{"formula": "RuCo2Ni3Al6", "sg": "P2/m, No. 10", "case": "(100) face, slab thickness = 6.0 Å", "xc": "BLYP", "electron work function [eV]": 4.2}
{"formula": "MgGa2", "sg": "P63/mmc", "case": "(0001) surface, 6.8 Å film", "xc": "r2SCAN+SOC", "remark": "doubtful: the cells may differ in a second way, such as a distortion that only some of them made, so their differences needn't come from the stated change", "electron work function [eV]": 3.8}